DFT results

| Crystal | Space group | Functional | DOS at the Fermi level [per eV per atom] |
|---|---|---|---|
| strontium gold germanide (Sr₃AuGe₃) | C2/m, no. 12 | DFT-r2SCAN | 0.30 |
| zinc indium antimonide (ZnIn₆Sb₂) | P6̄2m, no. 189 | r2SCAN+rVV10 | 0.47 |
| Ca3Pd2Zn2As4 | P-3m1 | DFT-r2SCAN | 0.36 |
| L21 Fe₂TiSb | - | DFT-r2SCAN | 0.29 |
| Zr2FeGe2 | C2/m | DFT-r2SCAN | 0.41 |
| CaCu5-type ThCo₅ | - | DFT-r2SCAN | 0.92 |
| Hf-Co-Pd-Ga compound HfCoPdGa | F4̄3m, no. 216 | DFT-r2SCAN | 0.33 |
| La-Ni-Zn compound LaNi₂Zn₅ | Immm, no. 71 | DFT-r2SCAN | 0.52 |
| Ca-Ir-Al compound CaIrAl₄ | Pmma, no. 51 | DFT-r2SCAN | 0.24 |
| Mn5S6 | C2/m | DFT-r2SCAN | 0.29 |
| Pd-Cu-Al compound Pd₆CuAl | P4/mmm, no. 123 | DFT-r2SCAN | 0.92 |
| Ag-Au-Zn compound Ag₂Au₄Zn | Cmmm, no. 65 | DFT-r2SCAN | 0.26 |